Computed values

We ran r2SCAN+rVV10 on SbXe2F9 in Cc, No. 9 and found that its hole mass (at 10° from the normal to the bc plane) is 15 m_e and its hole mass (at 10° from c) is 40 m_e.

When Sr2Zn15Al2 in R-3m, No. 166 is calculated with r²SCAN (remark: metallic, and in good metals electrons carry most of the heat), the bulk over shear modulus is 1.33, the longitudinal sound speed is 4.83 km/s, the transverse sound speed is 2.95 km/s, the mean sound speed is 3.26 km/s, the Debye temperature is 381 K and the minimum lattice thermal conductivity is 0.92 W/(m K).